First-principles data

compound & space group & system & functional & surface energy σ [J/m²] \\
\hline
BaSc$_2$As$_2$ & No. 139 & (101) surface, thickness t = 12.5 Å & r2SCAN & 0.9 \\
Ni$_5$Ga$_6$ & No. 71 & (001) surface, thickness t = 5.9 Å & r2SCAN & 1.3 \\
Zr$_4$N$_5$ & No. 12 & (001) surface, thickness t = 20.4 Å & r2SCAN & 1.4 \\
Sc$_6$MnGa$_5$ & No. 71 & (001) surface, thickness t = 6.9 Å & PBEsol & 1.4 \\